* BaPdGe3 in No. 107, at 2 GPa: LDA volume 20 Å³/atom
* Al3B2P4Sb in R3m: PBEsol volume 18 Å³/atom